Calculated properties

At the B3LYP level, Cu15CdZnB15S32 (space group P1) shows a net magnetic moment μ of 0.00 μ_B/atom.
At the r2SCAN level, WSeS (space group Pnnm) shows a net magnetic moment μ of 0.00 μ_B/atom.
According to r²SCAN+rVV10, Hg3Cd4O6(OH)Cl (space group P2/m) has an E_form of -0.99 eV/atom.
At the HSE06 level, MgSiSeS2 (space group Cmc2_1) shows a theoretical direct band gap of 3.20 eV and a theoretical band gap with SOC of 3.17 eV.
According to r2SCAN, NiPt3Zn4 (space group Cmmm) has an atomic volume of 13.6 Å³ per atom.
At the r2SCAN level, PdTe2 (space group P-3m1) shows an elastic shear modulus of 22 GPa and a Young's modulus of elasticity of 58 GPa.
At the r²SCAN+rVV10 level, AgGaCl4 (space group P2_1/c) shows a theoretical bandgap energy of 3.37 eV.
At the r2SCAN level, the (100) surface of Ni7Pd (space group Fm-3m) shows a γ_surf of 2.33 J/m2.